First-principles data

* Zr4Sn4Fe2CoNi (space group P4, No. 75): r2SCAN meta-GGA (remark: doubtful: it includes the strain energy of another functional's geometry) alloy formation enthalpy from the P4212 parent compounds Zr2Sn2FeCo and Zr2Sn2FeNi -19.32 meV per atom